At the rev-vdW-DF2 level, the elementary step Mo(cyclo[CCHCHCHCHCH])(C6H6)(ads) → Mo(C6H6)(ads) + cyclo[CCHCHCHCHCH](ads) on the Mo(321) surface (remark: this method missed its lab check; the barrier may be too low, as DFT didn't follow the whole path; the barrier may be far too high, as the path may not begin at the reactant's lowest pose) shows an activation barrier from the adsorbed reactant of 0.65 eV.
According to HSE06, Pd2In3 in P-3m1 (DFT-r2SCAN optimised crystal structure) has a product ρλ of resistivity and mean free path (constant mean free path, along a) of 13.0 ×10⁻¹⁶ Ω m², a product ρλ of resistivity and mean free path (constant mean free path, along c) of 19.0 ×10⁻¹⁶ Ω m² and a product ρλ of resistivity and mean free path (constant mean free path, from the conductivity's mean over directions) of 14.5 ×10⁻¹⁶ Ω m².
According to HSE06-D3(BJ)//r2SCAN+rVV10, the etch step (*Si)2(*SiF)Si• + HBr(g) → (*Si)2(*SiF)SiBr + H(g) (the dangling bond taking Br from HBr) on Si(100)-(2×1), with one F on each dimer atom (1.18 nm² cell) (remark: this method missed its lab check on barriers; semilocal DFT tends to lower or remove radicals' barriers) has an activation barrier (from the adsorbed state) of 0.72 eV, a transition-state energy (relative to the separated reactants) of 0.39 eV, a reverse barrier (from the adsorbed products) of 0.15 eV and an overall barrier (largest rise from any state to a later one, desorption included) of 0.72 eV.
At the HSE06 on r2SCAN+rVV10 geometries level, sphalerite-type Al0.67Sc0.33N with In occupying 16.7% of the cation sublattice (fully relaxed Al24Sc16In8N48 supercell, one special quasi-random structure) (remark: this method missed its lab check) shows a calculated band gap (counting any defect levels) of 3.8 eV.
According to ωB97X-D3(BJ), gaseous SnH3Br⁻ (doublet, anion of: bromotrihydridotin) has a zero-point energy of 0.496 eV, a lowest harmonic wavenumber of 127 cm-1 and a highest harmonic wavenumber of 1814 cm-1.
According to optB88-vdW//rev-vdW-DF2, loss of one H atom from adsorbed CH3CH2CH2 to the surface, forming CH3CHCH2* and H*, on Si-terminated NbSi2(10-12) (remark: the same calculation in rev-vdW-DF2 missed its lab check) has an activation barrier from the adsorbed reactant of 1.50 eV.
At the ωB97M-V/SMD//B3LYP-D4 level, the third intermediate in the aqueous cleavage of the Ge-O bond of Ge(OH)3-OGeH3 (a cluster model of GeO2) by water (3 further explicit waters, in pure water, associative path; at this point: adduct) shows a Ge-O Wiberg bond order (bond to the leaving group) of 0.41, an intrinsic atomic orbital charge on the central Ge of 1.73 e and an intrinsic atomic orbital charge on the leaving O of -0.79 e.
At the ωB97M-V//ωB97X-D3(BJ) level, the gas-phase dissociative electron attachment e⁻ + HfCpCl → HfCp + Cl⁻ (remark: not checked against measurements; a ground state's spin is unsure; spin-contaminated) shows a thermochemical threshold energy at 0 K of 1.92 eV.